At the DLPNO-CCSD(T)/CBS//B3LYP-D4 plus ωB97M-V/SMD solvation level, Si-Si bond cleavage in SiH(SiH3)2-SiH3 (a cluster model of silicon) by NH2O⁻ in aqueous solution (3 extra explicit H2O, [etchant] = 1 M, associative alternative to the lowest pathway found) (remark: this method missed its lab check) shows a maximum Gibbs energy rise from the reactants or any minimum to a later transition state at 25 °C of 90.3 kJ/mol.

According to scalar-relativistic CCSD(T), an isolated pair of neutral Kr and Ag atoms (lowest electronic state found, relative to the separate atoms) (remark: not checked against measurements) has an interaction energy ΔE_int at 1.1 Å of 123.7 eV, an interaction energy ΔE_int at 1.2 Å of 80.02 eV, an interaction energy ΔE_int at 1.3 Å of 52.66 eV, an interaction energy ΔE_int at 1.4 Å of 35.01 eV, an interaction energy ΔE_int at 1.5 Å of 23.37 eV and an interaction energy ΔE_int at 1.6 Å of 15.63 eV.

According to HSE06 ΔSCF on r2SCAN geometries, an O atom (neighbours Ga at 1.84 Å (which has 4 O), Ga at 1.86 Å (4 O), In at 2.19 Å (5 O)) in amorphous InGaZnO4 quenched at 3 K/ps (pristine structure from quench run 2) (remark: not checked against measurements; a learned potential made the glass) has a ΔEB(O 1s) with respect to the pristine-film O average of 0.41 eV.

At the DFT (r2SCAN) level, an O atom (bonded to 4 In; 3.97 Å from the defect) at interstitial H (charge -1; as H on metal; nearest metals In at 1.9 Å, In at 2.0 Å, Ga at 2.8 Å, In at 3.0 Å and In at 3.1 Å) in non-crystalline In–Ga–Zn oxide with [In]:[Ga]:[Zn] = 4:1:1 (remark: such values missed their lab check; a learned potential made the glass; usually not the lowest form at this charge) shows a ¹⁷O quadrupolar coupling constant C_Q of -1.72 MHz and an EFG asymmetry parameter η of 0.39.

According to harmonic transition-state theory on optB88-vdW//rev-vdW-DF2, CHCHCC* dissociation into CHCC* and CH* on Ru(10-15) (remark: the same calculation in rev-vdW-DF2 missed its lab check on barriers) has a log10(kf/s⁻¹) at 200 °C of 3.2, a log10(kf/s⁻¹) at 300 °C of 5.1, a log10(kf/s⁻¹) at 400 °C of 6.3 and a lg(k_rev/s⁻¹) at 300 °C, site-normalised, unit coverages of 2.4.

According to harmonic transition-state theory on rev-vdW-DF2, the reaction ZrCl4* → ZrCl3* + Cl* on Si-terminated ZrSi2(021) (axes c < a < b) (remark: this method missed its lab check on barriers; the barrier may be too low, as DFT didn't follow the whole path) has a log10(kf/s⁻¹) at 200 °C of 11.1, a log10(kf/s⁻¹) at 300 °C of 11.5, a log10(kf/s⁻¹) at 400 °C of 11.8, a lg(k_rev/s⁻¹) at 300 °C, site-normalised, unit coverages of 5.2 and a log10 of the reactive sticking coefficient at 300 °C of 0.0.

At the DFT (r2SCAN) level, Si3Ge (P-4m2) with a substitutional As concentration of 7.5×10²⁰/cm³ (6.25% of Ge lattice sites) (ordered alloy, neutral dopants in a periodic supercell, undoped r2SCAN lattice parameters, without SOC) (remark: the same calculation in HSE06 missed its lab check) shows a rigid-band electron optical effective mass of the undoped host at equal carrier density of 0.444 m_e and an unscreened plasma energy of the undoped host in the rigid-band approximation at the same electron concentration of 1.53 eV.

At the hybrid DFT (HSE06) level, F_C in diamond (C) (charge 0, spin 3/2, about C3v symmetry, nucleus: C with 3 C at 1.47 to 1.48 Å, with the most spin, mean of 3 alike) (remark: a state with opposed spins is lower; not HSE06's ground state) shows an isotropic HFCC for ¹³C of 54.0 MHz, an axial component b of the carbon-13 hyperfine tensor (A∥ = a + 2b) of 27.8 MHz, a local spin population from Voronoi analysis of 0.704 electrons, a s-projected spin magnetization within the atom's PAW sphere of 0.038 electrons and a l = 1 component of the spin population in the atom's PAW sphere of 0.451 electrons.

At the HSE06 ΔSCF level, a Si atom (bonded to 3 O at 1.63 to 1.64 Å and 1 Si at 2.43 Å; 1.4 Å into the amorphous SiO2 from the interface) in a stack of SiO2 on (001) silicon under 1.5% in-plane biaxial compression (remark: atoms' shifts narrowly missed their lab check; one small model of the interface; the frozen core made Si's shifts 12% too large in test molecules; includes this model's interface dipole) shows a Si 2p XPS peak shift towards higher binding energy from the average position inside the elemental silicon of 3.12 eV.

At the r2SCAN-D4//ωB97X-D3(BJ) level, gaseous RhCp(NH3)⁻ (doublet, rearranged, anion of: ammine(cyclopentadienyl)rhodium) (remark: the ion is at best metastable) shows a quartet-state electronic energy with respect to the doublet state of 0.28 eV.

According to r2SCAN+rVV10, CoCp(CO)2 adsorbed on bare NiSi(010), in the setting Pnma, whose b is the shortest axis (adsorbed as the whole molecule, 0.89 per square nanometre) (remark: partly dissociated, with a bond stretched by over 18%; the thin slab distorts; the surface is metastable, as it has a lower form; a bond of the surface opens) has a largest change in C–O bond distance upon adsorption of 0.027 Å.

According to r2SCAN+rVV10, the band of the antisymmetric Si-H stretch of SiH3 bonded to Ge (2 modes per cell) at the reacting site after the step Si2H6(g) → SiH3* + SiH3* (at the two atoms of one dimer (bare Si and bare Ge)) on otherwise H-covered Si(001)-2×1 (2.4 nm² cell) (remark: the product may have lower forms) has an intensity-weighted harmonic frequency ΣI_iω_i/ΣI_i of 2217 1/cm, an anharmonicity-corrected wavenumber (Morse model) of 2140 1/cm and a harmonic frequency with H replaced by D of 1602 1/cm.

At the transition-state theory on rev-vdW-DF2//r2SCAN+rVV10 level, the reaction C2F3O2* + H2O → CF3COOH + OH* at a full inhibitor layer of CF3COOH (bound by CF3COOH + NH2* → C2O2F3* + NH3; 3.4 per nm²) on amorphous Si3N4 with surface densities of 4.3 NH2 and 4.3 NH per nm² (A = 1.16 nm², P = 10 Pa) (remark: r2SCAN+rVV10 missed its lab check on layers' densities and losses; its edge-sharing tetrahedra may be unusually reactive; one patch of a glass that a learned potential made; the slab has a lower form) shows an Ea for desorption of the gaseous product (Arrhenius, 250 °C) of 0.61 eV and a log10(k_des/s⁻¹) of the gaseous product at 250 °C of 11.0.

At the B3LYP-D4/C-PCM level, the second intermediate in the aqueous cleavage of the In-O bond of [In(OH)3-OSi(OH)3]⁻ (a cluster model of a silicate of In) by HF with H3O⁺ (3 further explicit waters, etchant at 1 mol/L, its parts already together, a path on which the metal first binds the new group; at this point: with the bond whole and a new group other than water on the metal) shows an interatomic distance r(In-O) for the bond to the departing group of 2.372 Å, a new-bond length d(In–F) of 2.081 Å and an angle between the newly formed bond and the leaving-group bond of 178 degrees.

According to ωB97M-V//r2SCAN+rVV10, acetic acid adsorbed on Si0.5Ge0.5(100), with OH on each dimer's Si and H on its Ge, on alternate sides of the row (adsorbed as the whole molecule, 0.82 per square nanometre) (remark: not checked against measurements; one random arrangement of the alloy; at best metastable, as a reacted form is lower in r2SCAN+rVV10) has an adsorption energy (negative if bound) of -0.87 eV.

According to rev-vdW-DF2, ligand dissociation Rh(CH3C(O)CHC(CH2)O)(C2H4)2* → Rh(C2H4)2* + CH3C(O)CHC(CH2)O* on the (111) facet of Rh (remark: this method missed its lab check) has a transition-state energy relative to the adsorbed reactant of 0.43 eV.